Simulation summary

| Crystal | Symmetry | Method | Result |
|---|---|---|---|
| ordered Hf<sub>0.5</sub>Zr<sub>0.5</sub>Ni<sub>2</sub>Al | P-6m2 | r²SCAN | resistivity–mean free path product along the worst axis 14.7 ×10⁻¹⁶ Ω m² |
| NiRh2Ir | P4mm | r²SCAN | V/N 13.1 Å3/atom |